First-principles data

According to PET-OMat-S (machine-learned potential), W₂NbHfC₃ (space group R3m) has a volume per atom of 12.4 Å³/atom.
According to PBEsol, the (010) surface of GeSiO4 (space group Cmmm) (12.3 Å film) has an electron affinity χ of 5.60 eV.
At the SCAN level, Ag₄Mg₃Li (space group Im3̄m) shows an average DOS within approximately ±0.4 eV of the Fermi level of 0.293 states/eV per atom.
At the PBE0@PBE level, scheelite-type NaO₄I(001) surface (film thickness 11.7 Å) shows a calculated band-gap energy of 5.07 eV.
Experiment gives GeSb4Te7 (P-3m1) a = 4.21, c = 23.65 Å (hexagonal). According to PBE, hexagonal GeSb4Te7 (space group P-3m1) has an a of 4.320 Å and a lattice constant c of 24.36 Å.
At the LDA level, TaHfC₂(110) surface (space group P4/mmm) (film thickness 6.8 Å) shows an average DOS within approximately ±0.2 eV of the Fermi level of 0.266 states/eV per atom.
At the r2SCAN level, Ti₃Cd₂O₈ (space group R3̄m) shows an E_f of -2.64 eV per atom.
At the LDA level, AlInNSb(112̄0) surface (space group R3m) (film thickness 3.8 Å) shows an average distance from each atom to its closest neighbor of 2.055 Å, a slab thickness between the outermost nuclei of 3.166 Å and a minimum interatomic distance of 1.788 Å.
According to LDA, a (001)-oriented surface of reidite (ZrSiO₄) (space group I4₁/a) (film thickness 10.5 Å) has an electron affinity χ of 3.64 eV.
At the revPBE+D3(BJ) level, a (001)-oriented film of CdO (thickness ≈ 12 Å) shows a calculated band-gap energy of 0.00 eV.
According to LDA, substitutional silicon on the gallium site (Si(Ga)) in CuPt-ordered AlGaAs₂ (space group R3m) (site fraction 1/7) has a calculated largest energy gap near the Fermi level of 0.429 eV and a calculated energy gap between occupied and unoccupied states of 0.000 eV.
At the revPBE level, Ta₂AgLiTe₆ (space group C2/m) (remark: doubtful: it includes the strain energy of another functional's geometry) shows an E_f of -0.32 eV per atom.
At the PBEsol level, AlGa₄As₅(100) surface (space group Imm2) (film thickness 8.1 Å) shows an E_surf of 0.72 J/m^2.
According to HSE06@PBE, a 2D form of Mo₂S₃Te (space group Cm) (1-layer-thick film) has an IP of 5.57 eV.
In experiments on Al3Sc (Pm-3m), a = 4.104 Å (cubic) and the density is 3.032 g/cm³ (X-ray density). According to PBEsol, L12 Al₃Sc has an a of 4.072 Å, a calculated density of 3.097 g/cm³, an average distance from each atom to its closest neighbor of 2.879 Å and a minimum interatomic distance of 2.879 Å.
According to SevenNet-0 (machine-learned potential), a neutral hydrogen interstitial (Hᵢ) in Al₉Nb₂Ta (space group Immm) (36-atom supercell, referenced to the pure elements) has a formation energy of 0.39 eV.